Pt₇Cu in Fm-3m was studied in DFT (r2SCAN), where its rms displacement along one axis at 298 K (Pt) equals 0.071 Å and its rms displacement along one axis at 298 K (Cu) equals 0.090 Å.
Within r2SCAN+U, monoclinic FePO₄ (for T = 300 K) is found to have a cubic forces at classical thermal displacements percent of harmonic of 14, a four phonon percent of heat carrying phonons scattering of 25 and a tunnelling percent of conductivity of 16.